Calculated properties

| compound | method | remark | result |
|---|---|---|---|
| tantalum atom replacing tungsten next to a missing sulfur atom in a free-standing 2H-WS2 monolayer | r2SCAN+rVV10 | not checked against measurements | formation energy when neutral (from bcc Ta, bcc W and α-S) 2.47 eV |
| an adatom of O on free-standing monolayer WSe2 (2H) under 2% biaxial compression | r2SCAN+rVV10 | the same atoms are lower as another defect; not checked against measurements | ΔH_f(q = 0) vs O2 gas 0.48 eV |
| free-standing hexagonal BN monolayer with one B atom replaced by O | HSE06 | the same atoms are lower as another defect; depends on the cell's size; not checked against measurements | E_form (neutral) relative to the isolated O2 molecule and α-B 8.03 eV |
| isolated Bi adatom on an unsupported GaS monolayer | HSE06 | not checked against measurements | neutral defect formation energy relative to bulk Bi 2.27 eV |